U2Fe2Ga in P4/mbm / PET-OMat-S (machine-learned potential) / compression modulus 143 GPa